Computed values

When HfZrO4 in I41/a (+1.5% biaxial strain in the (001) plane) is calculated with HSE06@PBE, the theoretical band-gap energy is 5.99 eV.
When the hafnium zirconium aluminum carbide Hf₃Zr₃Al₆C₁₀ in P3̄m1 ([0001] axis strained uniaxially by -1%) is calculated with DFT-PBEsol, the volume per atom is 11.8 Å³/atom.